{"compound": "rhombohedral Sn3STe5", "space_group": "R3, #146", "method": "rVV10", "theoretical band gap [eV]": 0.00}
{"compound": "tetragonal Ca4Mn4Sn3Ge", "space_group": "I4mm, #107", "method": "HSE06", "remark": "not the ground state", "theoretical band gap [eV]": 0.00}